Calculations on an O atom (bonded to 1 In, 1 Ga and 1 Zn at 1.83 to 2.04 Å) in low-density amorphous structure of InGaZnO₄ at 4.75 grams per cubic centimetre (defect-free, melt-quenched sample 3) with HSE06 on r2SCAN geometries (remark: such values missed their lab check; a learned potential made the glass) yield a nuclear quadrupole coupling constant C_Q of ¹⁷O of 5.18 MHz.